AlIn2P2N (Cm) by PET-OMat-S (machine-learned potential) => elastic Debye temperature 366.1 K
MgCN2 (magnesium carbodiimide) (P63/mmc), at 1.5 GPa by r2SCAN => lattice constant a 3.232 Å, lattice constant c 9.407 Å, density 2.510 g/cm³, mean distance to the nearest neighbour 1.463 Å, shortest distance from N to its first shell of neighbours 1.224 Å, longest distance from N to its first shell of neighbours 1.224 Å